Relaxed structures from a DFT study of the gas-phase protolysis Ti(OH)F3 + H2O → Ti(OH)2F2 + HF

They can include metastable forms and fragments. Learned potentials proposed many of the starting structures.

The reactants' complex (3 F, 3 H, 2 O and 1 Ti atoms, singlet), relaxed in ωB97X-D3(BJ):
9
pbc="F F F"
Ti 0.466 -0.321 -0.555
F -0.253 -1.905 -0.82
F 1.33 -0.076 -2.071
F 1.812 -0.237 0.606
O -0.654 1.107 -0.678
H -0.684 1.644 -1.479
O -0.685 -0.373 1.427
H -1.249 0.414 1.396
H -0.083 -0.253 2.175
